DFT results

| formula | symmetry | case | functional | remark | result |
|---|---|---|---|---|---|
| am-InGaZnO4 | - | O atom (bonded to 1 In, 1 Ga and 1 Zn; 3.17 Å from the defect) at interstitial H (charge +1; as a hydroxyl; nearest metals Ga at 2.5 Å, Zn at 2.5 Å, Zn at 2.5 Å, Zn at 2.6 Å and Ga at 3.0 Å) | r2SCAN | not checked against measurements; a learned potential made the glass; without the cell's charged background, about 0.2 eV higher per unit of positive charge; with the core hole its sign may differ | initial-state chemical shift of the O 1s binding energy from its mean in the defect-free film 0.10 eV; initial-state oxygen 1s core-electron binding energy minus that of the same atom without the defect 0.18 eV |
| amorphous In-Ga-Zn-O (In:Ga:Zn = 4:2:3) | - | In atom (bonded to 6 O at 2.10 to 2.38 Å), sample 4, generated by quenching, no defect introduced | LAK on r2SCAN geometries | such values missed their lab check, which had only other elements; a learned potential made the glass | C_Q(¹¹⁵In) -163 MHz |
| HI on the Ru/Si-terminated CsCl-type RuSi(110) surface | - | - | RPBE//rev-vdW-DF2 | the same calculation in rev-vdW-DF2 missed its lab check | adsorbate binding energy (negative = attractive) -0.01 eV |
| the Σ67 (337)[1-10] symmetric tilt grain boundary in rock-salt TiC | - | - | r2SCAN | not checked against measurements | separation work with plain, relaxed crystal surfaces as the final state 6.23 J/m2; work of separation of the perfect crystal along the grain boundary planes 8.41 J/m2 |
| clean tungsten (110) surface | - | reaction Zr(NMe2)4 → Zr(NMe2)3* + NMe2* (Zr(NMe2)4 = tetrakis(dimethylamido)zirconium) at a full inhibitor layer of (dimethylamino)trimethylsilane (bound by SiMe3(NMe2) → SiC5H14N* + ½ H2; 2.0 per nm²), 10 Pa gas pressure, 1.48 nm² cell | transition-state theory on rev-vdW-DF2//r2SCAN+rVV10 | not checked against measurements; other bonds change too; the inhibitors move aside, over an unknown barrier; the product can fall back, so it assumes a further step that takes 1 s; with estimated vibrations | log10(r_net / s⁻¹) per site at 150 °C, competing reactions neglected -22.5; log10(r_net / s⁻¹) per site at 250 °C, competing reactions neglected -22.2; log10(r_net / s⁻¹) per site at 350 °C, competing reactions neglected -21.9 |
| wurtzite-type GaN with lanthanum substituted on 8.33% of the cation sites | - | (0001) layer biaxially strained by +1%, one Ga44La4N48 quasirandom cell, no configurational averaging | PBEsol | the same calculation in r2SCAN+rVV10 missed its lab check | optical dielectric constant normal to the c-axis 6.45; extraordinary component of the high-frequency dielectric tensor, E ∥ c 6.53 |
| adsorbate-free Ir(111) | - | C atom (bonded to 3 H and C; C-C 1.53 Å) of intact adsorbed Ru(EtCp)2, surface coverage 0.98 nm⁻² | RPBE ΔSCF on r2SCAN+rVV10 geometries | its lab check passed, but had no case like this; partly dissociated, with a bond stretched by over 18%; at best metastable, as a reacted form is lower; the hole is probably overscreened in this small cell; a charge-transfer final state, so the main line may lie higher | binding energy Eb of the carbon 1s level with respect to the Fermi energy after calibration to one experimental line 285.75 eV |
| 3C-SiC (F-43m) with As on 3.12% of the Si sites (1.5×10²¹ cm⁻³) | - | periodic array of neutral dopants, at the undoped r2SCAN lattice, no spin-orbit coupling | LAK on r2SCAN geometries | not checked against measurements | Fermi energy EF above the conduction-band minimum (CBM) 0.618 eV |
| adsorbate-free Cu(111) | - | Cl atom (bonded to Ta, and to Cu of the surface; one of 4 alike) of intact adsorbed TaCl5, surface coverage 1.14 nm⁻² | RPBE ΔSCF on r2SCAN+rVV10 geometries | its lab check passed, but had no case like this | binding energy Eb of the chlorine 2p3/2 level with respect to the Fermi energy after calibration to one experimental line 198.75 eV |
| beta-Si3N4 | P63/m | Ge on Si's site next to O on N's site, charge 0, spin 1/2, on the N site with 3 Si at a mean 1.73 Å, about Cs symmetry, nucleus: N with 3 Si at 1.75 to 1.76 Å, 2.55 Å from the atom with the most spin | HSE06 | this charge is never the stable one | isotropic ¹⁴N hfcc 6.84 MHz; axial part b of the ¹⁴N hyperfine interaction (A∥ = a_iso + 2b) 3.47 MHz; CQ(¹⁴N) -1.94 MHz; η 0.26; ∫(ρ↑ − ρ↓) dV over the atom's Voronoi cell 0.068 electrons; net s-electron spin within the atom's projector augmented-wave sphere 0.003 electrons |
| the gas-phase dissociative electron attachment e⁻ + BCl2(NMe2) → BCl(NMe2) + Cl⁻ | - | - | ωB97M-V//ωB97X-D3(BJ) | not checked against measurements | reaction threshold energy from thermochemistry at 0 K 1.66 eV |
| ZnO | P63mc, no. 186 | interstitial He at the prismatic stacking fault on (11-20), R = 1/2[1-101], q = 0 | PBEsol on r2SCAN geometries | not checked against measurements | segregation energy at the lowest-energy site in the fault (negative = bound) -0.688 eV |
| alpha-quartz SiO2 | - | point defect Sc_Si, charge +1, spin 1, about C1 symmetry, nucleus: O with 1 Si at 1.67 Å and 1 Sc at 2.18 Å, 2.9 Å from the atom with the most spin | HSE06 | a lower, rearranged state exists | local p-channel spin population (PAW-sphere projection) 0.677 electrons |
| SiHMe3 adsorbed on bare Ru(0001) | - | 0.99 intact molecules per nm² | vdW-DF2 | the same calculation in r2SCAN+rVV10 missed its lab check; at best metastable, as a reacted form is lower in r2SCAN+rVV10 | electronic adsorption energy ΔE_ads, exothermic negative -0.37 eV |
| In-Ga-O in the amorphous phase (In:Ga at. ratio 3:1) | - | In atom (neighbours O at 2.07, 2.07, 2.09, 2.09 and 2.29 Å; nearest metal In at 3.12 Å), sample 2, generated by quenching, no defect introduced | r2SCAN | not checked against measurements; a learned potential made the glass | initial-state chemical shift of the In 1s binding energy from its mean in the defect-free film -0.19 eV |
| cubic diamond (C) | - | point defect As_i, Δμi = 0 for all elements, relative to the elemental phases | r2SCAN with HSE06 band edges | a lower state may be missing; not converged with the cell's size; not checked against measurements | formation energy for EF in the middle of the band gap 21.06 eV; thermodynamically stable charge state at EF = E_VBM + Eg/2 1 e |
| Ge | P63/mmc | slip by 1/3[1-100] on (0001), in the glide set | HSE06 on r2SCAN geometries | not checked against measurements; the cell has little or no gap | unstable stacking-fault energy, relaxed only along the normal 1714 mJ/m²; generalized stacking fault energy (GSFE) at the end of the slip path, relaxed only normal to the fault plane -47.9 mJ/m² |
| reaction Ni(CH2CHCH2)(Cp)* → Ni(CH2CHCH2)* + (Cp)* on Al/Ni-terminated NiAl(110) precovered with 12.8 Al per nm² | - | lateral cell area: 0.94 nm² | harmonic transition-state theory on RPBE//rev-vdW-DF2 | DFT didn't follow the whole path | log10 k_fwd (s⁻¹) at 200 °C 7.2; log10 k_fwd (s⁻¹) at 300 °C 8.2; log10 k_fwd (s⁻¹) at 400 °C 9.0; reactive sticking coefficient at 300 °C (log10) -9.8 |
| gaseous Ta(NMe2)2 | - | name: bis(dimethylamido)tantalum | ωB97X-D3(BJ) | - | vibrational zero-point energy 4.461 eV |
| reaction Rh(cod)(Cp)* → Rh(cod)* + (Cp)* on Rh(111) precovered with 10.2 H per nm² | - | 1.57 nm² cell, cod: 1,5-cyclooctadiene | RPBE//rev-vdW-DF2 | any barrier to entering the layer is left out; the saddle is mainly another motion than the bond's breaking | transition-state level on the energy profile, with the gas-phase reactant as zero 1.22 eV |
| Al2O3 (amorphous, 7.2 surface OH per nm²) | - | C atom (in CHF2; bonded to H and 2 F, and to O of the surface) of reacted CF2 (turned into CH2F2O (with H2O from the slab, with no bond to the surface)), surface coverage 0.90 nm⁻² | PBEsol ΔSCF on r2SCAN+rVV10 geometries | its lab check passed, but had no case like this; one small patch, and a learned potential made the glass; the surface is metastable, as it has a lower form; other products may be lower | C 1s BE (vs. E_vac of the adsorbate-free surface, one-point calibration to experiment) 297.19 eV |
| zinc blende AlN with compensating cation and N vacancies on 2.08% and 2.08% of their respective sites | - | no applied stress or strain, modeled with an Al47N47 cell | HSE06 on r2SCAN+rVV10 geometries | not checked against measurements | valence band offset relative to the wurtzite phase (anion-aligned) 0.30 eV; CBM relative to wurtzite CBM (aligned at the anions) -0.67 eV |
| am-In2O3 | - | H atom (neighbours In at 1.93 Å (which has 5 O), In at 2.03 Å (6 O); nearest O at 2.53 and 2.59 Å) at interstitial H (charge -1; as H on metal; nearest metals In at 1.9 Å, In at 2.0 Å, In at 2.9 Å, In at 3.0 Å and In at 3.2 Å) | HSE06 on r2SCAN geometries | such values missed their lab check, which had only other elements; a learned potential made the glass; usually not the lowest form at this charge; the sign means little, as η is near 1 | ²H QCC (C_Q) -0.026 MHz; quadrupole asymmetry parameter η 0.93 |
| gas-phase OH elimination from TeO2(OH)⁻ yielding TeO2⁻ | - | - | ωB97M-V//ωB97X-D3(BJ) | not checked against measurements | fragmentation energy at 0 K 3.33 eV |